the gas-phase reaction MoH2Cp2 + Si(NH2)4 → MoH2(NHSi(NH2)3)Cp + CpH, second reactant: a molecular model of an amino group; surface modeled: silicon nitride / transition-state theory with Eckart tunneling on r²SCAN-D4//ωB97X-D3(BJ) (remark: not checked against measurements; another of the model's groups binds in the highest saddle, which may lie too low) / log10 of the rate constant in cm³ molecule⁻¹ s⁻¹ (100 °C, high-pressure limit) -36.1 / log10 of the rate constant in cm³ molecule⁻¹ s⁻¹ (200 °C, high-pressure limit) -31.7 / log10 of the rate constant in cm³ molecule⁻¹ s⁻¹ (300 °C, high-pressure limit) -28.9 / log10 of the rate constant in cm³ molecule⁻¹ s⁻¹ (400 °C, high-pressure limit) -26.8
gas-phase abstraction Ir(EtCp)(cod) + OH → Ir(cyclo[C(CHCH3)CHCHCHCH])(cod) + H2O, cod: 1,5-cyclooctadiene / transition-state theory with Eckart tunneling on PW6B95-D3(BJ)//ωB97X-D3(BJ) (remark: not checked against measurements; overstated, as the saddle lies below the reactants) / log10 of the rate constant in cm³ molecule⁻¹ s⁻¹ (100 °C, high-pressure limit) -10.1 / log10 of the rate constant in cm³ molecule⁻¹ s⁻¹ (200 °C, high-pressure limit) -10.7 / log10 of the rate constant in cm³ molecule⁻¹ s⁻¹ (300 °C, high-pressure limit) -11.1 / log10 of the rate constant in cm³ molecule⁻¹ s⁻¹ (400 °C, high-pressure limit) -11.4
gas-phase reaction Mo(MeCp)(CO)2(NO) + Si(OH)(NH2)3 → Mo(OSi(NH2)3)(CO)2(NO) + MeCpH, second reactant: a molecular model of a silanol on nitride; surface modeled: silicon nitride; MeCpH: 1-methylcyclopentadiene / transition-state theory with Eckart tunneling on r²SCAN-D4//ωB97X-D3(BJ) (remark: not checked against measurements; another of the model's groups binds in the highest saddle, which may lie too low; part of the path wasn't followed, so the barrier may be higher) / log10 of the rate constant in cm³ molecule⁻¹ s⁻¹ (100 °C, high-pressure limit) -23.4 / log10 of the rate constant in cm³ molecule⁻¹ s⁻¹ (200 °C, high-pressure limit) -22.1 / log10 of the rate constant in cm³ molecule⁻¹ s⁻¹ (300 °C, high-pressure limit) -21.2 / log10 of the rate constant in cm³ molecule⁻¹ s⁻¹ (400 °C, high-pressure limit) -20.6
gas-phase proton-transfer reaction Zn(CH3)2 + N2H4 → Zn(NH2NH)(CH3) + CH4 / transition-state theory with Eckart tunneling on ωB97M-V//ωB97X-D3(BJ) (remark: this method missed its lab check on rates) / log10 of the rate constant in cm³ molecule⁻¹ s⁻¹ (100 °C, high-pressure limit) -27.4 / log10 of the rate constant in cm³ molecule⁻¹ s⁻¹ (200 °C, high-pressure limit) -24.6 / log10 of the rate constant in cm³ molecule⁻¹ s⁻¹ (300 °C, high-pressure limit) -22.6 / log10 of the rate constant in cm³ molecule⁻¹ s⁻¹ (400 °C, high-pressure limit) -21.2
PtCl2(CO) + SiH2Cl2 → Pt(SiH2Cl)Cl3(CO) (gas phase, oxidative addition) / transition-state theory with Eckart tunneling on ωB97M-V//ωB97X-D3(BJ) (remark: this method missed its lab check on rates; part of the path wasn't followed, so the barrier may be higher; overstated, as the saddle lies below the reactants; may be far slower at low pressure) / log10 of the rate constant in cm³ molecule⁻¹ s⁻¹ (100 °C, high-pressure limit) -12.3 / log10 of the rate constant in cm³ molecule⁻¹ s⁻¹ (200 °C, high-pressure limit) -13.0 / log10 of the rate constant in cm³ molecule⁻¹ s⁻¹ (300 °C, high-pressure limit) -13.4 / log10 of the rate constant in cm³ molecule⁻¹ s⁻¹ (400 °C, high-pressure limit) -13.6
gas-phase reaction Si(CH3)3(OCH3) + Si(O)(OSiH3)3 → Si(CH2)(CH3)2(OCH3) + Si(OH)(OSiH3)3, second reactant: a molecular model of a non-bridging oxygen, which is an Si-O radical; surface modeled: silica / transition-state theory with Eckart tunneling on ωB97M-V//ωB97X-D3(BJ) (remark: not checked against measurements; overstated, as the saddle lies below the reactants) / log10 of the rate constant in cm³ molecule⁻¹ s⁻¹ (100 °C, high-pressure limit) -15.0 / log10 of the rate constant in cm³ molecule⁻¹ s⁻¹ (200 °C, high-pressure limit) -15.5 / log10 of the rate constant in cm³ molecule⁻¹ s⁻¹ (300 °C, high-pressure limit) -15.9 / log10 of the rate constant in cm³ molecule⁻¹ s⁻¹ (400 °C, high-pressure limit) -16.0
the gas-phase ligand exchange SiCl4 + SiH3N(CH3)2 → SiCl3N(CH3)2 + SiH3Cl / transition-state theory with Eckart tunneling on PBE0-D3(BJ)//ωB97X-D3(BJ) (remark: not checked against measurements; part of the path wasn't followed, so the barrier may be higher) / log10 of the rate constant in cm³ molecule⁻¹ s⁻¹ (100 °C, high-pressure limit) -25.3 / log10 of the rate constant in cm³ molecule⁻¹ s⁻¹ (200 °C, high-pressure limit) -23.3 / log10 of the rate constant in cm³ molecule⁻¹ s⁻¹ (300 °C, high-pressure limit) -22.0 / log10 of the rate constant in cm³ molecule⁻¹ s⁻¹ (400 °C, high-pressure limit) -21.0
gas-phase reaction MoCl5 + Si(OH)(OSiH3)3 → Mo(OH)Cl4 + SiCl(OSiH3)3, second reactant: a molecular model of a lone silanol; surface modeled: silica / transition-state theory with Eckart tunneling on PW6B95-D3(BJ)//ωB97X-D3(BJ) (remark: not checked against measurements) / log10 of the rate constant in cm³ molecule⁻¹ s⁻¹ (100 °C, high-pressure limit) -23.2 / log10 of the rate constant in cm³ molecule⁻¹ s⁻¹ (200 °C, high-pressure limit) -22.1 / log10 of the rate constant in cm³ molecule⁻¹ s⁻¹ (300 °C, high-pressure limit) -21.3 / log10 of the rate constant in cm³ molecule⁻¹ s⁻¹ (400 °C, high-pressure limit) -20.7
gas-phase oxidative addition IrCp(CO) + NH3 → IrH(NH2)Cp(CO) / transition-state theory with Eckart tunneling on r²SCAN-D4//ωB97X-D3(BJ) (remark: the same calculation in ωB97M-V missed its lab check on rates; needs a change of spin, so may be far slower; overstated, as the saddle lies below the reactants; may be far slower at low pressure; strong spin-orbit coupling is left out) / log10 of the rate constant in cm³ molecule⁻¹ s⁻¹ (100 °C, singlet path, high-pressure limit) -9.3 / log10 of the rate constant in cm³ molecule⁻¹ s⁻¹ (200 °C, singlet path, high-pressure limit) -9.4 / log10 of the rate constant in cm³ molecule⁻¹ s⁻¹ (300 °C, singlet path, high-pressure limit) -9.8 / log10 of the rate constant in cm³ molecule⁻¹ s⁻¹ (400 °C, singlet path, high-pressure limit) -10.3